First-principles data

Compound; Symmetry; System; Theory; Remark; Result
YBiO2F2; P-4m2; neutral Bi vacancy, 24-atom cell; GGA-PBEsol; -; "total magnetic moment per cell 1 μB; maximum site-projected spin moment 0.077 μB"
RbCaVCl6; P312; neutral Cl interstitial, 27-atom cell; TM; -; "total magnetic moment per cell 5 μB; maximum site-projected spin moment 1.574 μB"
Ga4Al2BP7; R3m; Ge atom occupying an Al lattice site (site 2 of 2), site fraction 1/6; HSE06 hybrid DFT; doubtful; total magnetic moment per cell 1 μB
RbBrCl2; P63/mmc; Te substituting for Br, 1 in 8; DFT-LDA; -; "total magnetic moment per cell 1 μB; maximum site-projected spin moment 0.357 μB"
MnCr2Se4; Fd-3m; neutral Cr-on-Mn antisite, 28-atom cell; LDA+U; -; "total magnetic moment per cell 43 μB; maximum site-projected spin moment 4.492 μB"
In2Si2O7; C2/m; W substituting for Si, 16.7% W; GGA-PBEsol; doubtful: the moment doesn't fit the electron count, so bands are partly filled on this k-mesh; "total magnetic moment per cell 1.333 μB; maximum site-projected spin moment 0.457 μB"
Gd2Si2O7; C2/m; Sb atom occupying a Si lattice site, site fraction 1/6; r2SCAN meta-GGA; -; "total magnetic moment per cell 43 μB; maximum site-projected spin moment 6.928 μB"
Cs3GeF7; P4/mbm; neutral Cs vacancy (6-fold site), 44-atom cell; GGA-PBEsol; -; "total magnetic moment per cell 1 μB; maximum site-projected spin moment 0.292 μB"
Ga8As5Sb3; Pmm2; neutral As-on-Ga antisite defect (site 1 of 6), periodic cell with 32 atoms; B3LYP; doubtful; "total magnetic moment per cell 0.250 μB; maximum site-projected spin moment 0.040 μB"
CaSiO3-walstromite; -; Cu atom occupying a Ca lattice site (site 3 of 3), site fraction 1/6; r2SCAN+D3(BJ)-ATM; -; "total magnetic moment per cell 1 μB; maximum site-projected spin moment 0.670 μB"
HfZr2TiS8; Cm; neutral S vacancy (site 6 of 8), 24-atom cell; r2SCAN+D3(BJ); doubtful: the moment doesn't fit the electron count, so bands are partly filled on this k-mesh; "total magnetic moment per cell 1.384 μB; maximum site-projected spin moment 0.234 μB"
yttrium silver sulfide (YAgS2); P2/m; Hg atom occupying an Ag lattice site, site fraction 1/8; GGA-PBEsol; doubtful; "total magnetic moment per cell 0.171 μB; maximum site-projected spin moment 0.033 μB"